SG4 run on Sn2MgSb2 (Cmc21), (100) slab, 9.5 Å film finished: near-Fermi-level density of states (DOS, window half-width ≈ 0.2 eV) = 0.283 states/eV per atom
PBEsol run on InIr2Ca2, (100)-oriented slab, about 10 Å thick (on the ordered crystal's own axes) finished: unit-cell parameter a = 4.531 Å, length of lattice vector b = 6.863 Å, mean nearest-neighbour distance = 2.668 Å, geometric thickness (center to center of the outermost atoms) = 9.423 Å
SevenNet-l3i5 (machine-learned potential) run on AcHO2 (P21) (remark: doubtful) finished: cell volume per atom = 14.8 Å³/atom
SevenNet-l3i5 (machine-learned potential) run on RhCoNiAl3 (P4mm), Cu substituting for Rh, 1 in 4 finished: substitution energy E_sub = 1.46 eV
r²SCAN+D3(BJ)-ATM run on Ag2GeTe3 (Cmc21) finished: effective mass of electrons = 0.06 m_e
rVV10 run on TaMoSe3Te (Cm) finished: cell volume per atom = 23.6 Å³/atom
PBEsol run on Mo2C (P-31m), Fe_{Mo}, 1 in 18 finished: near-Fermi-level density of states (DOS, window half-width ≈ 0.4 eV) = 0.652 states/eV per atom, spin polarization near the Fermi level = -4.14 %, total magnetic moment per cell = 1.805 Bohr magnetons, maximum local spin moment = 1.673 Bohr magnetons
PBEsol run on InGaNAs (P3m1) finished: cell volume per atom = 18.9 Å³/atom
r2SCAN run on Sn3Si4C3 (P1), neutral Vac_{Si} (site 3 of 4), 30-atom cell finished: max. displacement of host atoms = 1.912 Å
PBEsol run on TcNa4O5 (I4), Mg_{Na}, 1 in 12 (remark: doubtful: the cells may be in different spin or electronic states, so their differences needn't come from the stated change) finished: near-Fermi-level density of states (DOS, window half-width ≈ 0.4 eV) = 0.490 states/eV per atom
HSE06 run on Ca5Sr4Ba4 (I4/m), (100) slab, 7.4 Å film (remark: doubtful: it includes the strain energy of another functional's geometry) finished: surface energy per unit area = 0.35 J/m²
r2SCAN run on YGaAl2 (P4/mmm), neutral Y interstitial, 32-atom cell finished: near-Fermi-level density of states (DOS, window half-width ≈ 0.4 eV) = 0.395 states/eV per atom
r²SCAN+rVV10 run on CdTe (Pbca), (010) surface, 9.2 Å film finished: ionization potential = 5.61 eV [experimental value: CdTe (F-43m): ionisation energy 5.8 eV]
HSEsol run on Hf2TaS5Te (Cm), sheet, 2 layers finished: calculated VBM–CBM gap = 0.00 eV
HISS run on Ti2TaCu6 (P6/mmm), (11-20) surface, 10.9 Å film finished: calculated VBM–CBM gap = 0.00 eV
LDA run on CaBi2O4 (C2/m), (001) surface, 6.1 Å film (remark: doubtful: it includes the strain energy of another functional's geometry) finished: surface energy per unit area = 0.36 J/m²
LDA run on GaZn2Ag (P4/mmm) finished: near-Fermi-level density of states (DOS, window half-width ≈ 0.2 eV) = 0.278 states/eV per atom
PBEsol run on Rh3Pd (I4/mmm), (100) surface, 3.8 Å film finished: near-Fermi-level density of states (DOS, window half-width ≈ 0.2 eV) = 2.270 states/eV per atom
HSE06 run on paratellurite (TeO2), (101) slab, 4.1 Å film finished: calculated VBM–CBM gap = 3.20 eV [experimental value: bulk TeO2 (α, P41212): optical gap 3.75 eV]
PBEsol run on GaY2Te (Cmcm), (001) slab, 10.3 Å film finished: vacuum work function = 3.13 eV
r²SCAN+D3(BJ) run on CdK2Rb2P2 (R-3m), (11-20) slab, 14.5 Å film finished: surface energy per unit area = 0.36 J/m²
HSE06 run on ReMn3O6 (P21/c), (010) slab, 5.2 Å film (remark: not the ground state) finished: calculated VBM–CBM gap = 1.50 eV
r²SCAN+D3(BJ) run on ordered In0.75Ga0.25As0.25Sb0.75 (R3m), (11-20) slab, 4.5 Å film (remark: doubtful: it includes the strain energy of another functional's geometry) finished: surface energy per unit area = 0.48 J/m²
PBEsol+DMFT run on ordered SrTa0.5Nb0.5O3 (P4/mmm) finished: highest long-lived on-site d-electron moment in the paramagnetic (PM) phase = 0.277 Bohr magnetons, maximum equal-time d-shell moment = 1.547 Bohr magnetons
r2SCAN run on Cu2PdCo4Pt (P4/mmm) finished: unit-cell parameter a = 3.568 Å, unit-cell edge length c = 7.727 Å, density = 11.22 g cm⁻³, mean nearest-neighbour distance = 2.523 Å, mean bond length at the Pt site for 12-fold coordination = 2.591 Å
SCAN+rVV10 run on SiSe2 (P-4m2), two-dimensional crystal, 1 layer finished: conduction band minimum below the vacuum level = 3.63 eV
PBEsol run on CrLiGe2O6 (C2/c), (001) slab, 10.2 Å film finished: surface energy per unit area = 1.19 J/m²
PBEsol run on MgCd3Se2Te2 (P3m1), As substituting for Se (site 1 of 4), 1 in 12 finished: substitution energy E_sub = 1.83 eV
r2SCAN run on Pt2CoFe2Mn (P4mm) finished: net magnetic moment μ = 1.94 μB per atom
r2SCAN run on MgPb3S2Se2 (R-3m), (10-10) surface, 3.6 Å film finished: surface energy per unit area = 0.44 J/m²
optB86b-vdW run on ordered Mg0.5Cd0.25Zn0.25S (I-42m), Hg_{Cd}, 1 in 5 (remark: doubtful: it includes the strain energy of another functional's geometry) finished: substitution energy E_sub = 1.04 eV
r2SCAN run on CoFe4Mn3 (C2/m), neutral Vac_{Mn} (next to 2 Co, 4 Fe and 2 Mn), 32-atom cell (remark: doubtful: the cell may not be fully relaxed) finished: near-Fermi-level density of states (DOS, window half-width ≈ 0.4 eV) = 0.719 states/eV per atom, spin polarization near the Fermi level = -44.89 %, total magnetic moment per cell = 89 Bohr magnetons, maximum local spin moment = 3.638 Bohr magnetons